{"compound": "OH-terminated α-cristobalite SiO₂(101) with 4.9 single Si-OH groups per nm²", "system": "band of the bend of OH bonded to Si (mixed with the Si-O stretch of O bonded to B and Si; Si-O stretch of OH bonded to Si; 2 modes per cell) at the reacting site after the step O-H* + BCl3 → O-BCl2* + HCl, 1.6 nm² cell", "method": "r2SCAN+rVV10", "remark": "the product may have lower forms", "contrib. of named motion to band [%]": 34}
{"compound": "α-Al₂O₃(0001) (hydroxylated, bridging OH: 15.3 nm⁻²)", "system": "band of the Mo-F stretch of F bonded to Mo (mixed with the Al-O stretch of OH bonded to two Al; one mode per cell) at the reacting site before the step O-H* + (O)2MoF4* → (O)3MoF3* + HF (earlier: MoF6 binds at O-H and loses F as HF, then the grafted group loses F as HF to another O-H), 1.4 nm² cell", "method": "r2SCAN+rVV10", "remark": "less sure, as it couples to atoms that were held", "contrib. of named motion to band [%]": 40}
{"compound": "hydroxylated monoclinic HfO₂(1̄11) with terminal and bridging OH densities of 2.3 and 2.3 nm⁻² respectively", "system": "band of the Ta-Cl stretch of Cl bonded to Hf and Ta (mixed with the Ta-Cl stretch of Cl bonded to Ta; one mode per cell) at the reacting site after the step O-H* + TaCl5 → O-TaCl4* + HCl, 1.3 nm² cell", "method": "r2SCAN+rVV10", "remark": "the product may have lower forms; less sure, as it couples to atoms that were held", "contrib. of named motion to band [%]": 48}
{"compound": "amorphous Si₃N₄ surface carrying 4.3 × 10¹⁴ NH₂/cm² and 4.3 × 10¹⁴ NH/cm²", "system": "band of the bend of NH bonded to two Si (mixed with the antisymmetric Si-N stretch of NH bonded to two Si; the 2nd highest in wavenumber of 3 such; 3 modes per cell), 1.2 nm² cell", "method": "r2SCAN+rVV10", "remark": "one small patch, and a learned potential made the glass", "contrib. of named motion to band [%]": 80}
{"compound": "bare Ru(0001)", "system": "band of the umbrella of CH3 bonded to two Ru (mixed with the antisymmetric deformation of CH3 bonded to two Ru; one mode per cell) at the reacting site after the step AlMe3 → AlMe2* + Me*, 1.0 nm² cell", "method": "r2SCAN+rVV10", "remark": "the product may have lower forms", "contrib. of named motion to band [%]": 72}